Calculated properties

AgP₂BiSe₆, nanosheet, -1.5% in-plane biaxial strain
functional: revPBE+D3(BJ)
remark: doubtful
E_vac − E_CBM: 4.12 eV

Lu₂Sc₂Si₃ (space group P6̄m2), at p = 4 GPa
functional: PBEsol
electronic density of states near the Fermi level (within about 0.2 eV): 0.674 states/eV per atom

YScSi₂O₇ (space group C2)
functional: PBE
remark: doubtful: it includes the strain energy of another functional's geometry
formation energy per atom: -3.15 eV atom⁻¹

ScNbCo2Sb2 (space group R3m)
functional: PBEsol
remark: doubtful: it includes the strain energy of another functional's geometry
formation energy per atom: -0.68 eV atom⁻¹

In₃GaTe₂Se₂ (space group P3m1), -4.5% [11̄00] uniaxial strain
functional: PET-OMAD-S+D3(BJ) (machine-learned potential)
softest optical mode frequency at q = 0 (negative if unstable): 17.97 cm-1

TaWCo₃Cu (space group R3m), ε_biax = +0.5% in the (0001) plane
functional: EAM (force field)
atomic volume: 13.1 Å³/atom

HfZr2TiO8 (space group P-4m2), at 8 GPa
functional: PBE
lattice parameter a: 3.528 Å
c-axis lattice parameter: 10.29 Å
crystal density: 6.957 g/cm³
nearest-neighbor distance averaged over all atoms: 2.026 Å
shortest Zr nearest-neighbour distance: 2.036 Å
distance from zirconium to the furthest atom in its first coordination sphere: 2.047 Å

Hf₂ZrGeO₈ (space group Cm)
functional: LDA
remark: doubtful
reciprocal of the direction-averaged inverse hole effective mass: 4.897 m_e